Computed values

## Ga2CaSb2O7 (space group R32)
DFT (r2SCAN) results
mean Bader basin volume (Ca): 13.1 Å³
mean Bader basin volume (Ga): 8.7 Å³
mean Bader basin volume (Sb): 22.4 Å³
mean Bader basin volume (O): 16.4 Å³

## SnCrMg30O32 (space group P4/mmm)
r2SCAN+U shifted to the HSE06 gap results
refractive index at 589 nm (across c): 1.78
refractive index at 589 nm (along c): 1.85

## InCd2CuSe4 (space group Cm)
r2SCAN+rVV10 results
bulk modulus: 56 GPa

## AlCo5 (space group Cmmm)
DFT (r2SCAN) results
electrons per atom (filled shells, Co 3d): 7.8
band centre from the Fermi level (filled shells, Co 3d): -2.75 eV
electrons per atom (filled shells, Al 3p): 2.6
band centre from the Fermi level (filled shells, Al 3p): -4.32 eV

## Rh5Nb (space group Cmmm)
DFT (r2SCAN) results
states at the Fermi level: 0.73 per eV per atom

## La6Ge2SeS3 (space group C2/m)
r2SCAN+rVV10 results
elastic constant (C46): -10.3 GPa

## NpRb2CsF8 (space group I-4m2)
hybrid DFT (HSE06) results
theoretical band gap: 3.38 eV

## GaCr4C2As (space group P-6m2)
DFT (r2SCAN) results
colour CIELAB (L*): 77
colour CIELAB (a*): 2
colour CIELAB (b*): 5
colour CIELAB (C*): 5

## CuIn4AlSe8 (space group P-42m)
r2SCAN+rVV10 results
formation energy: -0.69 eV per atom

## TiIrAuZn (space group P4mm)
DFT (r2SCAN) results
interband ε2 (3 eV): 18
interband ε2 (5 eV): 13

## P2Se (space group P21/m)
r2SCAN+rVV10 shifted to the HSE06 gap results
refractive index at long wavelengths: 4.22
electronic permittivity: 17.8
refractive index at 589 nm: 3.65
birefringence at long wavelengths: 1.610
birefringence at 589 nm: 1.102
onset of direct absorption at 1 per μm: 0.92 eV

## UMnLi2Se4 (space group P2/m)
DFT (r2SCAN) results
electron mass (along b): 2.8 m_e
electron mass (along a): 3.1 m_e

## RhFeCuS4 (space group P4122)
DFT (r2SCAN) results
distance to the next valence band of its spin: 0.00 eV

## Ti6CO2 (space group P-31m)
DFT (r2SCAN) results
shear modulus: 79.0 GPa
Young's modulus: 209 GPa
Poisson ratio: 0.32
density: 4.94 g/cm³
hydrostatic bulk modulus: 196 GPa
universal anisotropy index: 0.38

## CoSbSe3 (space group Pnma)
r2SCAN+rVV10 results
mean Bader charge (Co): 0.60 e
mean Bader charge (Sb): 0.95 e
mean Bader charge (Se): -0.52 e

## ZnAgRh2Ba4 (space group P-6m2)
r2SCAN+rVV10 results
mean Bader basin volume (Ba): 47.5 Å³
mean Bader basin volume (Rh): 30.6 Å³
mean Bader basin volume (Ag): 25.4 Å³
mean Bader basin volume (Zn): 22.0 Å³